compound & space group & system & functional & result \\
\hline
tetragonal TiNbCu$_{3}$ & I4mm, tetragonal & biaxially strained by +1.5% in the (001) plane, cell otherwise fixed & DFT-PBEsol & net magnetic moment 0.04 μB/atom \\
rhombohedral In$_{2}$AlGaS$_{6}$ & R3, rhombohedral & - & DFT-PBE & mean electron effective mass 0.09 m_e \\